Computed values

| Crystal | Space group | System | Theory | IP [eV] | experiment |
|---|---|---|---|---|---|
| GeSc2Te4 | I-4m2 | (100) surface, 8.7 Å film | HSE06 hybrid DFT | 4.92 | - |
| 2H-MoTe2 | P63/mmc | sheet, 4 layers | vdW-DF-cx | 4.75 | MoTe2 (P63/mmc): ionisation energy = 4.9 eV ((0001) face, photoemission) |